First-principles data

compound  symmetry  case  theory  remark  result
unsupported ultrathin film of alpha-phase Al₂O₃ (corundum, R3̄c) consisting of 8 cation layers parallel to (0001)  -  indexed on a 4.8 × 4.8 × 13.0 Å cell, in-plane lattice relaxed, with areas as cut, bare  r²SCAN+rVV10  not checked against measurements  lower principal in-plane strain from the bulk's lattice (positive if tensile) 0.86 %; higher principal in-plane strain from the bulk's lattice (positive if tensile) 0.87 %; energy gained by relaxing the in-plane lattice 5.7 meV per cation
non-crystalline In–Ga–Zn oxide with [In]:[Ga]:[Zn] = 2:2:1  -  Ga atom (bonded to 5 O at 1.88 to 1.99 Å), defect-free, quenched sample 5  r²SCAN  such values missed their lab check; a learned potential made the glass; the sign means little, as η is near 1  gallium-71 quadrupolar coupling C_Q -16.8 MHz; η (EFG) 0.93
MgO  Fm-3m  vacancy of Mg, charge 0, spin 1, about D4h symmetry  PBEsol on HSE06 geometries  HSE06, which gave the structure, may spread the hole too far  integrated spin density summed over all Mg sites -0.02 electrons; integrated spin density summed over all O sites 2.02 electrons
ML SnS (SnS structure)  -  uniform polarization reversal at fixed lattice, s is the path length over all atoms  r²SCAN+rVV10  not checked against measurements  energy at s = 0.14 Å relative to the initial state 20.5 meV per 4-atom cell; energy at s = 0.3 Å relative to the initial state 75.1 meV per 4-atom cell; energy at s = 0.46 Å relative to the initial state 95.3 meV per 4-atom cell; energy at s = 0.59 Å relative to the initial state 85.5 meV per 4-atom cell; energy at s = 0.75 Å relative to the initial state 73.6 meV per 4-atom cell